{"formula": "the reaction CH3C* → CH2C* + H* on Ru(10-11)", "xc": "harmonic transition-state theory on optB88-vdW//rev-vdW-DF2", "remark": "the same calculation in rev-vdW-DF2 missed its lab check on barriers", "decadic logarithm of the forward rate coefficient in s⁻¹ at 200 °C": 6.4, "decadic logarithm of the forward rate coefficient in s⁻¹ at 300 °C": 7.5, "decadic logarithm of the forward rate coefficient in s⁻¹ at 400 °C": 8.2, "log10 of the reverse rate coefficient in s⁻¹ per surface site at 300 °C, for unit coverages of the reacting species": 8.1}
{"formula": "NH3* → NH2* + H* on Mo(110) precovered with 8.9 Cl/nm²", "case": "simulation cell of 1.12 nm² in the surface plane", "xc": "harmonic transition-state theory on RPBE//rev-vdW-DF2", "remark": "the layer rearranges into a higher form than its reference, and a lower one may exist; the barrier may be too high, as the path starts above the reactants' lowest state; the reactant is unbound in this method, so this means little", "decadic logarithm of the forward rate coefficient in s⁻¹ at 200 °C": -1.6, "decadic logarithm of the forward rate coefficient in s⁻¹ at 300 °C": 0.9, "decadic logarithm of the forward rate coefficient in s⁻¹ at 400 °C": 2.6}